Calculated properties

According to HSE06, the Re_Ti defect in cubic strontium titanate (remark: this charge state isn't settled) has a nearest-neighbor Re-O distance (charge state 0) of 1.99 Å, a displacement of Re from the lattice site in charge state 0 of 0.00 Å, a nearest-neighbor Re-O distance (charge state -1) of 1.98 Å and a displacement of Re from the lattice site in charge state -1 of 0.00 Å.
According to DD-RSH-CAM, the Re_Pb defect in tetragonal lead titanate (remark: this charge state isn't settled) has a nearest-neighbor Re-O distance (charge state -1) of 2.03 Å, a displacement of Re from the lattice site in charge state -1 of 1.42 Å, a nearest-neighbor Re-O distance (charge state -2) of 2.01 Å, a displacement of Re from the lattice site in charge state -2 of 1.41 Å, a nearest-neighbor Re-O distance (charge state -3) of 2.05 Å and a displacement of Re from the lattice site in charge state -3 of 1.49 Å.